DFT results

NOS₂Y₃ (R3m) by hybrid DFT (HSE06) -> V/N 18.9 Å³/atom
Fr2CsH3 (Cmcm) by hybrid DFT (HSE06) -> calculated minimum direct band gap 3.11 eV
AlGe₅Pa₂ (P4/mmm) by DFT (r2SCAN) -> formation energy -0.41 eV per atom
Be₄HgI₁₀ (P1) by DFT (r2SCAN) -> crystal density 3.19 g/cm³, formation energy with respect to competing phases 19 meV atom⁻¹, E_coh per atom 2.47 eV per atom